DFT results

* Ba(AsF6)F in P-1: r²SCAN with spin–orbit coupling valence spin splitting 0.00 meV, valence spin splitting coefficient α 0.00 eV Å, conduction spin splitting 0.00 meV, conduction spin splitting coefficient α 0.00 eV Å
* Mg2Ag5Sn in I4/mmm: DFT-r2SCAN reflectance (450 nm) 76 %, reflectance (550 nm) 82 %, reflectance (633 nm) 83 %, reflectance (650 nm) 83 %